Simulation summary

[GGA-PBEsol] ZnCdAs2O7 (No. 9) (remark: doubtful: the cell and its end members may not have kept one structure): energy of mixing from Zn2As2O7 and Cd2As2O7 in the C2/c structure = 9.360 meV/atom